r2SCAN+rVV10 on rev-vdW-DF2 geometries run on pristine Ru(0001), ordered monolayer of the thiol C10H5F17S (R-SH → RS* + ½ H2, R = 1H,1H,2H,2H-perfluorodecyl), 2.27 molecules per square nanometre, with 1 in the computational cell (remark: this kind of calculation missed its lab check; such changes were mostly too negative) finished: work function shift ΔΦ on coating = -0.37 eV
rev-vdW-DF2 run on bare Cu(111), ordered monolayer of the alkyne C6H10 (R-C≡CH → RCC* + ½ H2, R = butyl), 3.64 molecules per nm², 1 per cell (remark: this kind of calculation missed its lab check; such changes were mostly too negative) finished: work function shift ΔΦ on coating = -1.77 eV